crystal; symmetry; system; functional; remark; result
Ru(0001) (clean surface); -; "B atom (in B2H5; bonded to 3 H and B, and to 2 Ru of the surface) of reacted B2H6 (split into B2H5 (on Ru) and H (on Ru)), adsorbed at a surface density of 0.99 × 10¹⁴ per cm²"; r2SCAN ΔSCF on r2SCAN+rVV10 geometries; "not checked against measurements; other products may be lower"; "vacuum-referenced B 1s binding-energy shift (work function of the adsorbate-free surface added) vs. gas-phase B2H6 (B bonded to 4 H and B) -2.81 eV; initial-state term of ΔE_B(B 1s) relative to B bonded to 4 H and B in gaseous B2H6 (adsorbate-free work function φ added to the surface E_B) 0.90 eV; screening contribution to the B 1s binding energy shift with respect to B bound to 4 H and B in gaseous B2H6 (adsorbate-free surface work function added) -3.71 eV"
h-BN; P63/mmc; vacancy of B, at the measured lattice, charge -3, atom: B with 4 N at 1.50 to 1.66 Å, 2.9 Å from the defect; r2SCAN ΔSCF; such values missed their lab check, which had only other elements; "ΔE_B(B 1s) relative to the perfect crystal -2.61 eV; initial-state B 1s binding-energy shift with respect to the pristine crystal -2.52 eV; final-state relaxation contribution to the B 1s BE shift from the perfect-lattice value -0.09 eV"
alpha-quartz silica; P3221, trigonal; complex of a boron substitutional on silicon and interstitial sodium, charge 0, atom: B with 4 O at 1.43 to 1.52 Å, part of the defect; PBEsol ΔSCF on r2SCAN geometries; such values missed their lab check, which had only other elements; B 1s core-level binding energy shift relative to substitutional B on the Si site in charge state -1 1.13 eV